DFT results

Crystal & Symmetry & System & Theory & Remark & γ_surf [J m⁻²] \\
\hline
Ta6RhPt5 (001) & Immm, orthorhombic & slab thickness = 17.8 Å & SCAN+rVV10 & doubtful: it includes the strain energy of another functional's geometry & 3.2 \\
Ca2LuSbO6 (11-20) & R-3, rhombohedral & slab thickness = 8.6 Å & PBEsol & - & 1.3 \\
TiV3 & Cmcm & (001) surface, 4.2 Å film & PET-OMat-S (machine-learned potential) & - & 2.0 \\
RhAl6Ge2 (10-10) & P-62m, hexagonal & slab thickness = 5.8 Å & r2SCAN+SOC & - & 0.8 \\
BaSc4Al5 (101) & P4/mmm, tetragonal & slab thickness = 13.6 Å & HSE03 & doubtful: it includes the strain energy of another functional's geometry & 1.2 \\
Sr2MgAu (110) & P4/mmm, tetragonal & slab thickness = 8.1 Å & LDA & doubtful: it includes the strain energy of another functional's geometry & 0.6 \\
SrAg2Al2 (110) & P4/nmm, tetragonal & slab thickness = 6.6 Å & HSE06 & doubtful: it includes the strain energy of another functional's geometry & 0.9 \\
Y4CS3 (100) & I4/mmm, tetragonal & slab thickness = 10.8 Å & HSE06 & doubtful: it includes the strain energy of another functional's geometry & 0.6 \\
TiCuAl (11-20) & P-6m2, hexagonal & slab thickness = 10.5 Å & EAM (force field) & - & 1.2 \\
Cs2NaTiF6 & Fm-3m & (110) surface, 9.3 Å film & SevenNet-l3i5 (machine-learned potential) & - & 0.2 \\
HfPtNiZn & I-4m2 & (100) surface, 4.0 Å film & HSEsol & doubtful: it includes the strain energy of another functional's geometry & 2.1 \\
SrYAu2Zn2 (11-20) & P-3m1, trigonal & slab thickness = 6.8 Å & HSE06 & doubtful: it includes the strain energy of another functional's geometry & 1.0 \\